Computed values

| Formula | Space group | Theory | Result |
|---|---|---|---|
| Li6WP4 | No. 186 | r2SCAN | mean Bader basin volume (Li) 3.8 Å³; mean Bader basin volume (W) 17.4 Å³; mean Bader basin volume (P) 38.3 Å³ |
| La2Pd4Ga3Sb | No. 115 | r2SCAN | permittivity at 633 nm (ε1) -7.7; permittivity at 633 nm (ε2) 16 |
| Ba3La2MoO9 | No. 164 | r2SCAN | energy above hull 94 meV/atom; cohesive energy 6.03 eV/atom; density 5.96 g/cm³ |
| Fe14CoAl | No. 65 | r2SCAN | resistivity times mean free path along worst axis 13.8 ×10⁻¹⁶ Ω m²; spin polarisation of current 70 % |
| C8H12N2O4S2Zn | No. 4 | r2SCAN+rVV10 | field gradient Vzz (Zn) -2.26 ×10²¹ V/m²; field gradient's asymmetry (Zn) 0.92; quadrupole coupling size (Zn) 6.66 MHz; highest NQR line (Zn) 1.78 MHz |
| AcAlF6 | No. 166 | r2SCAN | calculated least direct gap with spin-orbit coupling 8.55 eV |
| Cs3MoS3 | C2/m | r2SCAN+rVV10 | electron density of states mass 4.1 m_e; effective density of conduction states at 300 K 2.1e+20 per cm³; distance to the next conduction band 0.00 eV; hole mass 3.7 m_e; hole density of states mass 5.1 m_e; effective density of valence states at 300 K 2.9e+20 per cm³ |
| YSc2Cu4Ge4 | No. 71 | r2SCAN | electrons per atom (filled shells, Ge 4s) 1.4; band centre from the Fermi level (filled shells, Ge 4s) -9.24 eV; electrons per atom (filled shells, Ge 4p) 3.4; band centre from the Fermi level (filled shells, Ge 4p) -3.23 eV |
| TiVAl2 | No. 139 | r2SCAN | electrons per atom (filled shells, Ti 3d) 3.0; band centre from the Fermi level (filled shells, Ti 3d) -1.63 eV; electrons per atom (filled shells, V 3d) 4.0; band centre from the Fermi level (filled shells, V 3d) -1.60 eV; electrons per atom (filled shells, Al 3p) 2.4; band centre from the Fermi level (filled shells, Al 3p) -3.32 eV |
| C14 Laves phase TaFe2 | - | r2SCAN | colour CIELAB (L*) 82; colour CIELAB (a*) -3; colour CIELAB (b*) 2; colour CIELAB (C*) 3 |
| LaRh2GaSb | No. 129 | r2SCAN | reflectance (450 nm) 47 %; reflectance (550 nm) 50 %; reflectance (633 nm) 47 %; reflectance (650 nm) 48 % |
| TaAu5 | No. 123 | r2SCAN | nearest neighbours (Ta–Au) 2.85 Å; nearest neighbours (Au–Au) 2.91 Å |